Computed values

* R-3 NaBiO<sub>3</sub>(0001) with a Fm-3m LaSb(100) overlayer: r2SCAN+rVV10 smallest cross-interface atomic separation 2.11 Å, interface dipole 0.444 eV